Simulation summary

Calculations on monoclinic SnNaF2I (P21/m) with TM yield a hole mass (harmonic mean over directions) of 1.448 m_e.
With DFT-PBEsol, we obtain for cubic TiHfYKO6 (F-43m) (P = 8 GPa) (remark: doubtful) a hole mass (harmonic mean over directions) of 1.030 m_e.